DFT results

At the BEEF-vdW on rescaled rev-vdW-DF2 geometries level, Si substituting for one Cu atom at a depth of 3.5 Å in Al-terminated θ-CuAl2(001) (remark: the same calculation in rev-vdW-DF2 missed its lab check on pure metals; run without spin, though it may be magnetic) shows a substitution energy of Si for Cu relative to bulk Si and bulk Cu of 0.94 eV. According to RPBE on rescaled rev-vdW-DF2 geometries, Ga in place of one Mo atom in the top plane of the Mo(100) surface (remark: the same calculation in rev-vdW-DF2 missed its lab check on pure metals) has an E_subst for Ga replacing Mo, with μ(Ga) = E(GaH3, gas) − (3/2)E(H2, gas) and μ(Mo) = E(solid Mo) per atom of -2.75 eV. At the rev-vdW-DF2 level, Ga substituting for one Pt atom at a depth of 4.6 Å in Pt(111) (remark: this method missed its lab check on pure metals) shows an E_subst for Ga replacing Pt, with μ(Ga) = E(GaH3, gas) − (3/2)E(H2, gas) and μ(Pt) = E(solid Pt) per atom of -3.16 eV. At the RPBE on rescaled rev-vdW-DF2 geometries level, the Cu_Si defect in the topmost plane of the Si-terminated (10-12) surface of NbSi2 (remark: the same calculation in rev-vdW-DF2 missed its lab check on pure metals; metastable, as the impurity lies lower away from the site) shows a substitution energy of Cu for Si relative to bulk Cu and bulk Si of 1.55 eV and a ΔE_seg (this site minus the equivalent site at 4.1 Å depth) of 0.07 eV. At the r²SCAN+rVV10 on rescaled rev-vdW-DF2 geometries level, Mg substituting for one Rh atom at a depth of 5.2 Å in Rh(110) (remark: the same calculation in rev-vdW-DF2 missed its lab check on pure metals) shows a substitution energy of Mg for Rh relative to bulk Mg and bulk Rh of -0.83 eV. At the r²SCAN+rVV10 on rescaled rev-vdW-DF2 geometries level, C in place of one Si atom 0.3 Å below the Si-terminated C49-TiSi2(021) surface (axes a < c < b, C relaxes off the site) (remark: the same calculation in rev-vdW-DF2 missed its lab check on pure metals; the real surface would probably be partly covered by its own adatoms) shows a ΔE_sub for C replacing Si, with μ(C) = E(CH4, gas) − 2 E(H2, gas) and μ(Si) = E(solid Si) per atom of 3.00 eV and a ΔE_seg (this site minus the equivalent site at 5.1 Å depth) of -1.38 eV. According to BEEF-vdW on rescaled rev-vdW-DF2 geometries, N in place of one Si atom 0.5 Å below the Si-terminated tetragonal MoSi2(112) surface (N relaxes off the site) (remark: the same calculation in rev-vdW-DF2 missed its lab check on pure metals; metastable, as a structure with a displaced host atom lies over 1 eV lower) has an E_subst for N replacing Si, with μ(N) = E(NH3, gas) − (3/2)E(H2, gas) and μ(Si) = E(solid Si) per atom of 2.16 eV and a ΔE_seg (this site minus the equivalent site at 4.4 Å depth) of -1.95 eV. At the RPBE on rescaled rev-vdW-DF2 geometries level, one Ti-for-Si substitution 2.7 Å deep in IrSi(011) with Si termination (indexed with b < a < c) (remark: the same calculation in rev-vdW-DF2 missed its lab check on pure metals) shows a substitution energy of Ti for Si relative to bulk Ti and bulk Si of -0.14 eV. According to BEEF-vdW on rescaled rev-vdW-DF2 geometries, a single Cu-for-Co substitution 4.1 Å under the mixed Al–Co termination of CoAl(110) (remark: the same calculation in rev-vdW-DF2 missed its lab check on pure metals) has a Cu-on-Co substitutional formation energy E_form with chemical potentials from the elemental solids (Co ferromagnetic) of 1.02 eV. According to r²SCAN+rVV10 on rescaled rev-vdW-DF2 geometries, one Ge-for-Si substitution 0.4 Å deep in TaSi2(10-12) with Si termination (remark: the same calculation in rev-vdW-DF2 missed its lab check on pure metals) has a substitution energy of Ge for Si relative to bulk Ge and bulk Si of -0.16 eV and a ΔE_seg (this site minus the equivalent site at 4.2 Å depth) of -0.62 eV. At the r²SCAN+rVV10 on rescaled rev-vdW-DF2 geometries level, a substitutional Ru atom in the top layer of Ir(100) (remark: the same calculation in rev-vdW-DF2 missed its lab check on pure metals; the real surface reconstructs, unlike this one) shows a substitution energy of Ru for Ir relative to bulk Ru and bulk Ir of 0.13 eV and a ΔE_seg (this site minus the equivalent site at 3.8 Å depth) of 0.24 eV. At the RPBE on rescaled rev-vdW-DF2 geometries level, a substitutional Ag atom in the top layer of Pd(100) (remark: the same calculation in rev-vdW-DF2 missed its lab check on pure metals) shows a substitution energy of Ag for Pd relative to bulk Ag and bulk Pd of -0.37 eV and a ΔE_seg (this site minus the equivalent site at 3.9 Å depth) of -0.36 eV. At the rev-vdW-DF2 level, Hf in place of one Si atom in the top plane of the Si-terminated CoSi2(111) surface (remark: this method missed its lab check on pure metals; the thin clean slab is slightly more stable with its upper planes slid) shows a substitution energy of Hf for Si relative to bulk Hf and bulk Si of 0.26 eV and a ΔE_seg (this site minus the equivalent site at 6.1 Å depth) of -0.11 eV. According to r²SCAN+rVV10 on rescaled rev-vdW-DF2 geometries, Ta substituting for one Cu atom at a depth of 5.4 Å in Cu(100) (remark: the same calculation in rev-vdW-DF2 missed its lab check on pure metals) has a substitution energy of Ta for Cu relative to bulk Ta and bulk Cu of 1.22 eV. According to PBEsol on r²SCAN geometries, V on Ru's site in amorphous Ru50Ta50 (mean over sites) (remark: not checked against measurements; a learned potential made the glass; only 2 sites gave a value) has an E_sub (vs. bulk V and bulk Ru) of 0.18 eV. At the BEEF-vdW on rescaled rev-vdW-DF2 geometries level, a single C-for-Rh substitution 0.2 Å under the mixed Al–Rh termination of RhAl(110) (C shifts off the site during geometry optimization) (remark: the same calculation in rev-vdW-DF2 missed its lab check on pure metals) shows a ΔE_sub for C replacing Rh, with μ(C) = E(CH4, gas) − 2 E(H2, gas) and μ(Rh) = E(solid Rh) per atom of 5.33 eV and a ΔE_seg (this site minus the equivalent site at 4.3 Å depth) of -1.34 eV. According to RPBE on rescaled rev-vdW-DF2 geometries, a single Nb-for-Si substitution 4.4 Å under the mixed Co–Si termination of CoSi(100) (remark: the same calculation in rev-vdW-DF2 missed its lab check on pure metals; the clean slab may be magnetic) has a substitution energy of Nb for Si relative to bulk Nb and bulk Si of 1.35 eV. According to rev-vdW-DF2, Ti in place of one Ni atom 3.8 Å below the Si-terminated NiSi2(111) surface (remark: this method missed its lab check on pure metals; a whole plane shifted sideways, so it may depend on the slab's size) has a Ti-on-Ni substitutional formation energy E_form with chemical potentials from the elemental solids (Ni ferromagnetic) of 1.79 eV. At the BEEF-vdW on rescaled rev-vdW-DF2 geometries level, substitutional Ti at the Si site 2.6 Å below the Si-terminated (011) surface of MnP-type RhSi (indexed with b < a < c) (remark: the same calculation in rev-vdW-DF2 missed its lab check on pure metals) shows a substitution energy of Ti for Si relative to bulk Ti and bulk Si of 0.33 eV and a ΔE_seg (this site minus the equivalent site at 4.2 Å depth) of -0.75 eV. At the BEEF-vdW on rescaled rev-vdW-DF2 geometries level, one Br atom filling a single Si vacancy in the uppermost plane of the Ni/Si-terminated NiSi (010) facet (indexed with b < a < c, Br off-site after relaxation) (remark: the same calculation in rev-vdW-DF2 missed its lab check on pure metals) shows a ΔE for host + HBr(g) → host with Br replacing one Si + ½ H2(g) + Si(s) of -0.89 eV and a ΔE_seg (this site minus the equivalent site at 5.0 Å depth) of -4.28 eV. At the BEEF-vdW on rescaled rev-vdW-DF2 geometries level, Mo substituting for one W atom at a depth of 3.1 Å in W(100) (remark: the same calculation in rev-vdW-DF2 missed its lab check on pure metals) shows a substitution energy of Mo for W relative to bulk Mo and bulk W of -0.02 eV and a ΔE_seg (this site minus the equivalent site at 4.6 Å depth) of 0.02 eV. At the RPBE on rescaled rev-vdW-DF2 geometries level, Si-terminated tetragonal WSi2(112) with one W atom 5.1 Å below the surface replaced by Cl (Cl shifts off the site during geometry optimization) (remark: the same calculation in rev-vdW-DF2 missed its lab check on pure metals) shows a ΔE for host + HCl(g) → host with Cl replacing one W + ½ H2(g) + W(s) of 6.59 eV. At the RPBE on rescaled rev-vdW-DF2 geometries level, a substitutional C atom in the top layer of Nb(110) (C shifts off the site during geometry optimization) (remark: the same calculation in rev-vdW-DF2 missed its lab check on pure metals) shows a ΔE_sub for C replacing Nb, with μ(C) = E(CH4, gas) − 2 E(H2, gas) and μ(Nb) = E(solid Nb) per atom of 1.72 eV and a ΔE_seg (this site minus the equivalent site at 4.6 Å depth) of -1.50 eV. At the RPBE on rescaled rev-vdW-DF2 geometries level, a substitutional Al atom in the top layer of Ru(0001) (remark: the same calculation in rev-vdW-DF2 missed its lab check on pure metals) shows a substitution energy of Al for Ru relative to bulk Al and bulk Ru of -1.61 eV and a ΔE_seg (this site minus the equivalent site at 4.2 Å depth) of -0.97 eV. According to r²SCAN+rVV10 on rescaled rev-vdW-DF2 geometries, Zn in place of one Al atom 5.8 Å below the Al-terminated RuAl(100) surface (remark: the same calculation in rev-vdW-DF2 missed its lab check on pure metals) has a substitution energy of Zn for Al relative to bulk Zn and bulk Al of 1.82 eV. At the rev-vdW-DF2 level, the Cl_Si defect 2.6 Å beneath the Si/Ti-terminated (0001) surface of Ti5Si3 (remark: this method missed its lab check on pure metals) shows a ΔE for host + HCl(g) → host with Cl replacing one Si + ½ H2(g) + Si(s) of 1.94 eV and a ΔE_seg (this site minus the equivalent site at 5.1 Å depth) of -0.05 eV. According to rev-vdW-DF2, one zinc atom replacing silicon 4.2 Å into CsCl-type RuSi from the (110) facet terminated by ruthenium and silicon (remark: this method missed its lab check on pure metals) has a substitution energy of Zn for Si relative to bulk Zn and bulk Si of 0.76 eV. At the r²SCAN+rVV10 on rescaled rev-vdW-DF2 geometries level, Ni in place of one Si atom 0.6 Å below the Ni-terminated δ-Ni2Si(100) surface (indexed with b < a < c) (remark: the same calculation in rev-vdW-DF2 missed its lab check on pure metals; the clean slab may be magnetic) shows a substitution energy relative to bulk Si and ferromagnetic bulk Ni of 2.34 eV. According to PBEsol on r²SCAN geometries, substitutional Rh on the Ta site in amorphous TaN (unweighted average over sites) (remark: not checked against measurements; a learned potential made the glass) has an E_sub (vs. bulk Rh and bulk Ta) of 2.20 eV. According to RPBE on rescaled rev-vdW-DF2 geometries, the Mg_Al defect 2.2 Å beneath the Al/Ir-terminated (110) surface of IrAl (remark: the same calculation in rev-vdW-DF2 missed its lab check on pure metals) has a substitution energy of Mg for Al relative to bulk Mg and bulk Al of 1.08 eV and a ΔE_seg (this site minus the equivalent site at 4.4 Å depth) of 0.27 eV.